First-principles data

Crystal; Space group; Method; Result; lab value
LaInAs2; P3m1; r²SCAN+rVV10; "volumetric mass density 5.70 g/cm3; E_hull (compound itself excluded from the hull) 208 meV per atom; cohesive energy per atom 4.14 eV per atom"; -
Gd8RuTa7O32; C2, no. 5; r²SCAN; "volumetric mass density 8.60 g/cm3; E_hull (compound itself excluded from the hull) 7 meV per atom; cohesive energy per atom 7.20 eV per atom"; -
PdGa2; Im-3m, no. 229; r²SCAN; "volumetric mass density 8.23 g/cm3; E_hull (compound itself excluded from the hull) 63 meV per atom; cohesive energy per atom 3.65 eV per atom; D(E_F) 0.26 per eV per atom"; -
Ni2GaSi3; Pn-3m; revTPSS; "volumetric mass density 5.68 g/cm3; D(E_F) 0.19 per eV per atom"; -
Rb4AsBr3; P21, no. 4; r²SCAN+rVV10; "volumetric mass density 3.53 g/cm3; E_hull (compound itself excluded from the hull) 47 meV per atom; cohesive energy per atom 2.94 eV per atom"; -
Ag3Si3AsH3I3; P-1, no. 2; r²SCAN; "volumetric mass density 4.28 g/cm3; cohesive energy per atom 2.91 eV per atom"; -
Ni12In2AlTe2; I4mm, no. 107; PBEsol; "volumetric mass density 8.93 g/cm3; E_hull (compound itself excluded from the hull) 24 meV per atom; D(E_F) 0.80 per eV per atom"; -
TiSi15Se16S16; P1, no. 1; vdW-DF3-opt2; "volumetric mass density 3.15 g/cm3; E_hull (compound itself excluded from the hull) 28 meV per atom"; -
Cs3Pt2Se4; C2/c, no. 15; PBEsol; "volumetric mass density 5.86 g/cm3; E_hull (compound itself excluded from the hull) 44 meV per atom; D(E_F) 0.80 per eV per atom"; -
Y4N2Te3; P21/c, no. 14; r²SCAN; "volumetric mass density 5.40 g/cm3; E_hull (compound itself excluded from the hull) -7 meV per atom; cohesive energy per atom 5.47 eV per atom"; -
Ga2GeSe2Br2; R-3m, no. 166; r²SCAN+rVV10; "volumetric mass density 4.77 g/cm3; E_hull (compound itself excluded from the hull) 103 meV per atom; cohesive energy per atom 3.25 eV per atom"; -
HfNb2C3; P-3m1, no. 164; r²SCAN; "volumetric mass density 9.52 g/cm3; E_hull (compound itself excluded from the hull) -3 meV per atom; cohesive energy per atom 7.81 eV per atom; D(E_F) 0.26 per eV per atom"; -
Sc2ZrNi2; C2/m, no. 12; r²SCAN; "volumetric mass density 5.44 g/cm3; E_hull (compound itself excluded from the hull) 36 meV per atom; cohesive energy per atom 4.97 eV per atom; D(E_F) 0.80 per eV per atom"; -
NaVO3; P4mm, no. 99; r²SCAN+rVV10; "volumetric mass density 3.59 g/cm3; E_hull (compound itself excluded from the hull) 58 meV per atom; cohesive energy per atom 5.38 eV per atom"; NaVO3 (β, metamunirite, Pnma): density = 2.877 g/cm³ (synthetic, specific gravity)
TlCuZrS3; Cmcm, no. 63; r²SCAN; "volumetric mass density 5.81 g/cm3; E_hull (compound itself excluded from the hull) -29 meV per atom; cohesive energy per atom 4.60 eV per atom"; -
K2AgSb; Cmcm, no. 63; r²SCAN; "volumetric mass density 3.73 g/cm3; E_hull (compound itself excluded from the hull) -28 meV per atom; cohesive energy per atom 2.29 eV per atom"; -